At the r²SCAN+U level, CeTi2O6 in C2/m shows a bulk modulus B0 of 156 GPa.